{"formula": "Rb₂FrBr₃", "sg": "P3̄m1", "xc": "r2SCAN+rVV10", "enthalpy of formation [eV/atom]": -1.96}
{"formula": "GaPt₅Ni₂Y₂", "sg": "P4/mbm", "xc": "r2SCAN", "mean Bader basin volume V_Bader of Y [Å³]": 13.4, "mean Bader basin volume V_Bader of Ni [Å³]": 11.1, "mean Bader basin volume V_Bader of Pt [Å³]": 20.1, "mean Bader basin volume V_Bader of Ga [Å³]": 13.5}